Q: What does r2SCAN+rVV10 give for cubic CdF3K (Pm-3m, no. 221)?
A: The E_form is -2.70 eV per atom.

Task: estimate the HSE result for Ag2Cl4Mn (I-4, no. 82).
Answer: magnetic moment per atom 0.71 μ_B/atom

Task: estimate the rev-vdW-DF2 result for PtS6Sn2 (P-3m1, no. 164).
Answer: electron effective mass m* 0.42 mₑ

Q: What does rVV10+SOC give for Pt2ReSSe5 (P3m1, no. 156)?
A: The density of states within about 0.2 eV of the Fermi energy is 0.422 states/eV per atom, the largest on-site spin moment is 0.859 Bohr magnetons and the maximum on-site orbital magnetic moment (absolute value) is 0.223 Bohr magnetons.

Task: estimate the r²SCAN result for Pb5S2SeTe2 (I4mm) (at 1.5 GPa).
Answer: relative volume change -3.697 %

Q: What does r²SCAN give for alpha-PbO2-type H2Mg (-1.6% [010] uniaxial strain)?
A: The calculated lowest direct bandgap is 4.275 eV.

Q: What does r²SCAN give for Cr2Fe5Ni (I4/mmm, no. 139) (remark: doubtful)?
A: The density of states within about 0.2 eV of the Fermi energy is 0.548 states/eV per atom, the spin polarization near the Fermi level is -86.30 % and the largest on-site spin moment is 3.119 Bohr magnetons.

Task: estimate the PET-OMAD-S (machine-learned potential) result for Mg5SnSe4Te2 (Pmm2).
Answer: softest optical mode frequency at q = 0 (negative if unstable) -76.09 cm⁻¹